DFT results

According to r²SCAN+rVV10, AlBCMgO₆ [#146] has a rigidity modulus of 92 GPa and a modulus of elasticity of 229 GPa. According to DFT-r2SCAN, Ge₃NdNi [#65] has a rigidity modulus of 72 GPa and a modulus of elasticity of 175 GPa.